DFT results

orthorhombic HfO2 (space group Pca21), complex of substitutional Y on the Hf site and an O monovacancy, charge 0, spin 1/2, on the O site with 3 Hf at a mean 2.10 Å, about C1 symmetry, nucleus: O with 4 Hf at 2.09 to 2.33 Å, 2.2 Å from the atom with the most spin by HSE (remark: the electron may be partly the host's own) -> principal component of A(¹⁷O) with the smallest absolute value -11.3 MHz, intermediate-magnitude principal value of the ¹⁷O hyperfine tensor -11.4 MHz, ¹⁷O A-tensor eigenvalue of largest magnitude -25.8 MHz, core spin-polarisation contribution to A_iso(¹⁷O) 3.22 MHz
HfZrO4 (space group Pc), Sr on Hf's site next to W on Hf's site, polar orthorhombic phase, Hf and Zr in alternate (001) planes, charge +1, spin 1/2, about C1 symmetry, nucleus: O with 2 Hf at 2.02 to 2.15 Å and 1 Zr at 2.16 Å, 4.56 Å from the atom with the most spin by HSE (remark: this charge is never the stable one) -> principal component of A(¹⁷O) with the smallest absolute value -0.03 MHz, intermediate-magnitude principal value of the ¹⁷O hyperfine tensor 0.07 MHz, ¹⁷O A-tensor eigenvalue of largest magnitude -9.09 MHz, core spin-polarisation contribution to A_iso(¹⁷O) 2.47 MHz